Computed values

Q: What does LDA give for a bilayer of GaSe-type GaInSe2 (Se-Ga-In-Se from the bottom) on ZrSe2 sliding from AbC AccA to AbC BaaB stacking (bottom-up stacking notation, uppercase anions, strained into a commensurate 1×1 cell) (remark: not checked against measurements; the LDA lacks long-range dispersion)?
A: The interlayer binding energy (in AbC AccA stacking) is 11.71 meV/Å².

Q: What does harmonic transition-state theory on r2SCAN+rVV10//rev-vdW-DF2 give for the reaction O2* → 2 O* on Ir(111) precovered with 1.2 (Cp) per nm² (1.61 nm² cell) (remark: the same calculation in rev-vdW-DF2 missed its lab check on clean surfaces' barriers)?
A: The decadic logarithm of the forward rate coefficient in s⁻¹ at 200 °C is 11.0, the decadic logarithm of the forward rate coefficient in s⁻¹ at 300 °C is 11.3, the decadic logarithm of the forward rate coefficient in s⁻¹ at 400 °C is 11.6 and the log10(k$_{rev}$/s⁻¹) at 300 °C, per site at unit coverages is -10.0.

Task: estimate the GGA-PBEsol result for the band of the Si-O stretch of OH bonded to Si (mixed with the bend of OH bonded to Si; motion of the slab's own bonds; the lower in wavenumber of 2 such; one mode per cell) at the reacting site after the step O-HfCl3* + H2O2 → O-HfCl2(OOH)* + HCl (earlier: HfCl4 binds at O-H and loses Cl as HCl) on α-cristobalite SiO$_{2}$(101) surface with 4.9 single silanol groups per nm² (cell area 1.6 nm²) (remark: the product may have lower forms).
Answer: avg. bond length (stretching bonds) 1.638 angstrom

Q: What does HSE06 on r2SCAN+rVV10 geometries give for polar orthorhombic (Pca21) HfO$_{2}$ with Ce on 6.25% of the cation sites (Hf$_{30}$Ce$_{2}$O$_{64}$ SQS supercell, one configuration, matched to the polar phase's (001) plane at +3% biaxial strain, own lowest-energy orientation) (remark: not checked against measurements)?
A: The energy of the highest filled state with respect to the polar Pca2_1 film's, with the anions as the alignment reference is -0.01 eV and the CBO with respect to the polar Pca21 film, aligned at the anions is 0.07 eV.

Q: What does r²SCAN give for an O atom (neighbours Ga at 1.88 Å (which has 4 O), In at 2.06 Å (5 O), In at 2.30 Å (6 O); 2.24 Å from the defect) at an O vacancy (charge +2; the missing O was bonded to 2 In and 1 Ga; nearest metals Ga at 2.0 Å, In at 2.2 Å, In at 2.5 Å, Ga at 3.3 Å and Zn at 3.6 Å) in amorphous multicomponent oxide with In, Ga and Zn cations in a mole ratio of 2:1:2 (remark: such values missed their lab check; a learned potential made the glass; includes a lasting rearrangement of the glass)?
A: The NQCC C_Q for ¹⁷O is 2.63 MHz and the quadrupolar asymmetry is 0.24.

Task: estimate the transition-state theory with Eckart tunneling on r2SCAN-D4//ωB97X-D3(BJ) result for the gas-phase protolysis GeH2(NH2)2 + NH3 → GeH(NH2)3 + H2 (remark: the same calculation in ωB97M-V missed its lab check on rates).
Answer: log10 k$_{HPL}$ at 100 °C (k in cm³/molecule/s) -34.3, log10 k$_{HPL}$ at 200 °C (k in cm³/molecule/s) -30.1, log10 k$_{HPL}$ at 300 °C (k in cm³/molecule/s) -27.3 and log10 k$_{HPL}$ at 400 °C (k in cm³/molecule/s) -25.3

Q: What does r2SCAN+rVV10 give for the band of the antisymmetric deformation of CH3 bonded to Si (mixed with the umbrella of CH3 bonded to N; 6 modes per cell) at the reacting site after the step SiMe3(NMe2) → SiMe3* + NMe2* on clean Rh(111) surface (cell area 1.0 nm²) (remark: not checked against measurements; the product may have lower forms)?
A: The IR band intensity per simulation cell (electric field along the surface normal) is 0.5 km/mol.

Q: What does HSE06 on r2SCAN geometries give for an In atom (bonded to 6 O; to 5 O without the defect; 2.56 Å from the defect) at interstitial H (charge +1; as a hydroxyl; nearest metals In at 2.6 Å, In at 2.6 Å, Zn at 2.7 Å, Zn at 2.7 Å and In at 3.0 Å) in amorphous multicomponent oxide with In, Ga and Zn cations in a mole ratio of 5:1:6 (remark: such values missed their lab check, which had only other elements; a learned potential made the glass)?
A: The ¹¹⁵In quadrupolar coupling constant C_Q is 318 MHz.

Task: estimate the r2SCAN ΔSCF on r2SCAN+rVV10 geometries result for an N atom (bonded to C and Mo; one of 2 alike) of intact adsorbed Mo(NtBu)2(NMe2)2 on hydroxylated (-111) surface of monoclinic HfO$_{2}$ with 2.3 terminal and 2.3 bridging OH groups per nm² (0.57 nm⁻² coverage) (remark: not checked against measurements).
Answer: core-level N 1s binding-energy shift (relative to N bonded to C and Mo in gaseous Mo(NtBu)2(NMe2)2) 0.00 eV, initial-state part of the N 1s shift (relative to N bonded to C and Mo in gaseous Mo(NtBu)2(NMe2)2) 0.85 eV and final-state (screening) part of the N 1s shift (relative to N bonded to C and Mo in gaseous Mo(NtBu)2(NMe2)2) -0.85 eV

Task: estimate the HSE06 result for B on Si's site with added H near the interface of HfO2 on Si(001) (8.6 Å into the Si from interface 1, the upper (001) face of Si against HfO2) (remark: one site in one model; the passivant doesn't stay bonded at the defect).
Answer: net spin moment, q = -2 0.00 μB

Q: What does PBE0-D3(BJ)/SMD//B3LYP-D4 give for HF-induced Si–C bond scission in Si(OH)$_{3}$–CH$_{3}$ (low-k OSG cluster model) in water (4 additional explicit H₂O, etchant at 1 mol L⁻¹, associative reaction path) (remark: this method missed its lab check)?
A: The largest free energy barrier at 25 °C measured from the reactants or any preceding minimum is 167.0 kJ mol⁻¹ and the log₁₀(k$_{TST}$/s⁻¹) per bond (25 °C, [etchant] = 1 M) is -16.5.

Task: estimate the HSE06-D3(BJ)//r2SCAN+rVV10 with a ωB97M-V cluster correction result for the etch step (*Si)(*SiH)2SiBr + H2O(g) → (*Si)(*SiH)SiBr(OH) + *SiH2 (H2O breaking the Si-Si chain bond) on H-terminated Si(110) (one H per surface Si atom) (1.25 nm² surface cell) (remark: r2SCAN+rVV10 missed its lab check on barriers).
Answer: ΔE‡ relative to the adsorbed reactants 2.78 eV, ΔE‡ measured from the separated reactants 2.60 eV and reverse activation barrier 2.01 eV